DFT results

* OH-terminated amorphous SiO2 (4.1 OH nm⁻²), band of the Si-O stretch of OH bonded to Si (the 2nd highest in wavenumber of 3 such; one mode per cell) at the reacting site after the step (O)2Hf(NEtMe)2* + H2O → (O)2Hf(NEtMe)(OH)* + HNEtMe (earlier: Hf(NEtMe)4 binds at O-H and loses NEtMe as HNEtMe, then the grafted group loses NEtMe as HNEtMe to another O-H), slab model with a cell area of 1.5 nm²: r2SCAN+rVV10 (remark: such values missed their lab check in r2SCAN+rVV10; one small patch, and a learned potential made the glass; the product may have lower forms) harmonic wavenumber 1016 cm-1